Crystal  Space group  Case  Method  Remark  Result
TiBr adsorbed on Al-terminated Al3Ti(110) precovered with 5.7 Al(CH3) per nm²  -  1.4 nm² cell  rev-vdW-DF2  the layer rearranges into a lower form than its reference; the search may have missed a lower arrangement of the layer  net Bader charge of the adsorbate 0.30 e; work function shift upon adsorption 0.30 eV; highest unscaled harmonic adsorbate frequency ω_max 341 cm^-1
(0001)-oriented α-Al2O3 with a hydroxylated surface (15.3 bridging OH sites/nm²)  -  band of the antisymmetric C-H stretch of CH3 bonded to Al (10 modes per cell) at the reacting site after the step O-SiMe3* + Al2Me6 → O-Al2Me5* + SiMe4 (earlier: SiMe3(NMe2) binds at O-H and loses NMe2 as HNMe2), 1.4 nm² surface cell  DFT (PBEsol)  not checked against measurements; the product may have lower forms  absolute IR intensity A per cell (E-field perpendicular to the surface) 19 km/mol
ZnSe  -  cadmium on the zinc site  DFT (r2SCAN)  -  cadmium Bader net charge at a total defect charge of 0 0.79 e
amorphous 10:1:1 indium-gallium-zinc oxide  -  In atom (bonded to 5 O at 2.12 to 2.25 Å), quenched structure 5, no defects  LAK on r2SCAN geometries  such values missed their lab check, which had only other elements; a learned potential made the glass  indium-115 quadrupolar coupling C_Q -138 MHz
a shorted capacitor of tetragonal (P4mm) BaTiO3 (001) between Pt(001) electrodes  -  17 cation planes thick, ending in BaO, fcc Pt strained to fit the film, abrupt single-domain model, with Ca in place of all the outermost cations at its top interface, polarized away from the top interface  r2SCAN+rVV10  not checked against measurements  out-of-plane zero-field polarization of the structure at the film center 36.8 μC/cm2; displacement field D in the middle of the film 37.1 μC/cm2; mid-film ε_⊥ (vs. bulk clamped to the film's in-plane lattice) 0.3 %; mean out-of-plane polar shift between the cation and anion sublattices in the bulk 0.14 Å
Si(111), with one H on each top Si atom  -  F atom (in ClF, which has no bond to the surface; bonded to Cl) of reacted ClF3 (split into ClF (with no bond to the surface) and 2 × F (on Si)), coverage 0.87 per nm²  r2SCAN ΔSCF on r2SCAN+rVV10 geometries  not checked against measurements; other products may be lower  ΔE_IS(F 1s) relative to F bonded to Cl in gaseous ClF3, averaged over 3 such F atoms -0.35 eV
bare hex-La2O3(0001)  -  ordered monolayer of the sulfonic acid C12H26O3S (R-SO3H → RSO3* + H*, R = dodecyl, H* on a surface anion)  BEEF-vdW on rev-vdW-DF2 geometries  this kind of calculation missed its lab check; at one density or more, includes a rearrangement of the surface  most stable coverage by energy per molecule (among 2.99, 3.74 and 4.99) 3.74 molecules/nm²
monoclinic ZrO2  -  niobium–germanium complex (Nb_Zr–Ge_Zr), charge 0, spin 1/2, about C1 symmetry, nucleus: O with 3 Zr at 2.09 to 2.17 Å, 2.54 Å from the atom with the most spin  r2SCAN on HSE06 geometries  this charge is never the stable one  ¹⁷O quadrupole coupling constant -1.30 MHz; net spin within the atom's Voronoi cell 0.045 electrons
m-HfO2(-111) (hydroxylated, terminal OH 2.3/nm², bridging OH 2.3/nm²)  -  ordered monolayer of the silanetriol C18H40O3Si (O-H* + R-Si(OH)3 → O-Si(OH)2R* + H2O, R = octadecyl)  optB88-vdW on rev-vdW-DF2 geometries  not checked against measurements; the silanes aren't cross-linked; a small difference, which magnifies errors; at one density or more, protons moved, so the layer isn't quite the equation's product; at one density or more, includes a rearrangement of the surface  reaction energy per additional molecule as coverage goes from 2.29 to 4.58 nm⁻² (negative if favourable) -2.5 eV
V_O + N near the interface of m-HfO2(001) on amorphous SiO2  -  0.6 Å from interface 1 on the amorphous SiO2 side  DFT (r2SCAN)  one site in one model; not checked against measurements  passivation reaction energy (negative if exothermic) exchanging atoms with N2 molecules (Fermi level at mid-gap of monoclinic HfO2) 1.22 eV; passivation reaction energy (negative if exothermic) from NH3, releasing 3/2 H2 (Fermi level at mid-gap of monoclinic HfO2) 2.21 eV
the reaction SiH2I2* → SiHI2* + H* on Co/Si-terminated CoSi(100) precovered with 20.5 Co per nm²  -  1.17 nm² cell  optB88-vdW//rev-vdW-DF2  the same calculation in rev-vdW-DF2 missed its lab check on clean surfaces' barriers; an adsorbed state may be short-lived; it may split as it lands; the saddle is mainly another motion than the bond's breaking; further bonds break past the saddle  barrier height from the adsorbed reactant to the transition state 0.10 eV
amorphous 1:4:1 indium-gallium-zinc oxide  -  O atom (bonded to 3 Ga; 2.53 Å from the defect) at interstitial H (charge -1; as H on metal; nearest metals Zn at 1.6 Å, Ga at 1.8 Å, Ga at 2.4 Å, Ga at 2.8 Å and Ga at 2.9 Å)  HSE06 on r2SCAN geometries  such values missed their lab check; a learned potential made the glass; usually not the lowest form at this charge; includes a lasting rearrangement of the glass  nuclear quadrupole coupling constant C_Q of ¹⁷O 6.52 MHz
vacancy-compensated, anion-doped Pca2₁ ZrO2 with N on 3.12% of anion sites and 1.56% of O sites empty  -  (111) film at +2% biaxial strain (Zr32O61N2 cell), homogeneous reversal with exchange of polar and spacer layer roles  DFT (PBEsol)  not checked against measurements  ferroelectric switching barrier 37.6 meV per formula unit; reaction energy of polarization switching, E_final − E_initial, without dopant rearrangement 27.7 meV per formula unit; ferroelectric polarization P_s along c, half of the total reversal 2P_s 46.0 μC/cm2
gaseous V(NtBu)Br3  -  name: tribromo(tert-butylimido)vanadium  binary-encounter-Bethe (BEB) theory on G0W0 levels//ωB97X-D3(BJ)  not checked against measurements  70 eV total electron ionisation (EI) cross-section 29.5 Å²; 100 eV total electron ionisation (EI) cross-section 28.3 Å²; 200 eV total electron ionisation (EI) cross-section 22.0 Å²; 500 eV total electron ionisation (EI) cross-section 12.7 Å²; 1000 eV total electron ionisation (EI) cross-section 7.68 Å²
gas-phase ligand-exchange reaction WH(O)Cl3 + SiH4 → WH2(O)Cl2 + SiH3Cl  -  -  CCSD(T)//ωB97X-D3(BJ) (ωB97X-V for some structures)  not checked against measurements; part of the path wasn't followed, so the barrier may be higher; its basis overbinds saddles with such heavy atoms, so the barrier is probably too low  ΔH‡(298 K) relative to separated reactants on the singlet surface 65.5 kJ mol⁻¹
Si-N bond breaking by H2O (NH3-assisted, aqueous, Si3N4 cluster model Si(NHSiH3)F2-NHSiH3)  -  3 extra explicit H2O, [etchant] = 1 M, associative pathway  PBE0-D3(BJ)/SMD//B3LYP-D4  this method missed its lab check  free energy of the product complex with respect to the isolated reactants at 25 °C -37.9 kJ mol⁻¹
HfO2/SiO2 on Si(001)  -  Si atom (bonded to 1 O at 1.68 Å and 3 Si at 2.39 to 2.49 Å; 1.3 Å from the defect's centre; 0.3 Å into the Si from the Si/SiO2 interface at the channel's upper face) at an O vacancy (charge 0; 0.1 Å into the amorphous SiO2 from the Si/SiO2 interface at the channel's upper face) in a stack  PBEsol ΔSCF on HSE06 geometries  atoms' shifts narrowly missed their lab check; one small model of the interface; the frozen core made Si's shifts 12% too large in test molecules  XPS binding-energy shift of Si 2p from the same atom's defect-free value -0.60 eV; Si 2p chemical shift due to initial-state effects, relative to the same atom in the defect-free system -0.20 eV; final-state component of the Si 2p CLS vs. the same atom in the defect-free cell -0.40 eV
4H-SiC(0001), with one H on each top Si atom  -  etch step (*C)3Si• + CH3Cl(g) → (*C)3SiCl + CH3(g) (the dangling bond taking Cl from CH3Cl), 0.98 nm² cell  HSE06-D3(BJ)//r2SCAN+rVV10 with a ωB97M-V cluster correction  not checked against measurements; on the hexagonally stacked one of this polytype's two terraces  E_ads of the reactant (negative if bound) -0.21 eV; energy of the separated products relative to the separated reactants -1.33 eV; reaction energy ΔE_r (free reactants to adsorbed products, desorption excluded) -1.43 eV; E_des of the gaseous product 0.11 eV
slab model of the orthorhombic Pca21 Hf0.5Zr0.5O2 (011) surface (free-standing, 8 cation layers)  -  polar axis along c, alternating Hf/Zr layers, 1 OH⁻ added to the positive face and 1 H⁺ to the negative face per 1×2 cell (75 Å²)  r2SCAN on r2SCAN+rVV10 geometries  not checked against measurements; includes the effect of the field from its faces' net charge; the bare film is only metastable  ΔE_rxn per pair of charges added to the faces (clean-slab reference, H2O consumed, exothermic if negative) -3.160 eV
hydroxylated α-cristobalite SiO2(101) (single silanols, 4.9 OH/nm²)  -  reaction O-Si(NCO)3* + H2O → O-Si(NCO)2(OH)* + HNCO (co-reactant's ligand exchange; following O-H* + Si(NCO)4 → O-Si(NCO)3* + HNCO; the grafted Si is bonded to one O of the surface), cell area 1.63 nm²  r2SCAN+rVV10  -  new Si-O bond length in the product 1.62 Å; new H-O bond length in the product 0.97 Å
C  Fd-3m, No. 227  carbon–tin complex (C_i–Sn_C), minimum-energy configuration at every charge state  hybrid DFT (HSE06)  depends on the cell's size  formation enthalpy change ΔH_f of the defect (q = +1, E_F = E_VBM) at -1.5% hydrostatic volumetric strain 1161 meV; formation enthalpy change ΔH_f of the defect (q = +1, E_F = E_VBM) at +1.5% hydrostatic volumetric strain -1132 meV; change in defect formation energy at -2% biaxial strain in the (001) plane, most favorable orientation, charge state +1, Fermi level at the VBM 2217 meV; change in defect formation energy at +2% biaxial strain in the (001) plane, most favorable orientation, charge state +1, Fermi level at the VBM -2756 meV; formation enthalpy change of the defect in charge state +1 with uniaxial loading along [110] to -1% strain, preferred orientation, Fermi energy at the valence-band edge 536 meV; formation enthalpy change of the defect in charge state +1 with uniaxial loading along [110] to +1% strain, preferred orientation, Fermi energy at the valence-band edge -801 meV
(0001) face of beta-Si3N4 carrying 6.0 NH2 sites and 6.0 NH sites per nm²  -  band of the scissor of NH2 bonded to Hf and Si (mixed with the scissor of NH2 bonded to Hf; 3 modes per cell) at the reacting site before the step N-HfCl(NH2)2* + NH3 → N-Hf(NH2)3* + HCl (earlier: HfCl4 binds at N-H and loses Cl as HCl, then NH3 replaces the grafted group's Cl with NH2, releasing HCl (twice)), 1.5 nm² surface cell  DFT (PBEsol)  not checked against measurements  absolute IR intensity A per cell (E-field perpendicular to the surface) 27 km/mol
clean Pd(111) surface after uptake of 30.5 F atoms/nm²  -  0.79 nm² supercell  r2SCAN+rVV10  a rebuilt layer, which a real surface needn't reach; its electronic state is in doubt; r2SCAN+rVV10's magnetism here may be an artefact  q_Pd from Bader analysis before modification, averaged over surface Pd that will bond to 1 added F 0.03 e; mean atoms-in-molecules (AIM) Bader charge after the modification for surface Pd having 1 added F in its coordination shell 0.17 e; average backbond length to Pd before the modification for surface Pd bound to 1 of the added F (intact backbonds only) 2.750 Å; d_bb(Pd–Pd), mean over intact back bonds, after modification, surface Pd bonded to 1 added F 2.787 Å
the gas-phase reaction Al(CH3)3 + SiCl(OSiH3)3 → Al(CH3)2Cl + Si(CH3)(OSiH3)3  -  second reactant: a molecular model of a chloride; surface modeled: silica  transition-state theory with Eckart tunneling on r2SCAN-D4//ωB97X-D3(BJ)  not checked against measurements  log10 k at 100 °C (high-pressure limit, k in cm³ molecule⁻¹ s⁻¹) -26.7; log10 k at 200 °C (high-pressure limit, k in cm³ molecule⁻¹ s⁻¹) -24.4; log10 k at 300 °C (high-pressure limit, k in cm³ molecule⁻¹ s⁻¹) -22.9; log10 k at 400 °C (high-pressure limit, k in cm³ molecule⁻¹ s⁻¹) -21.8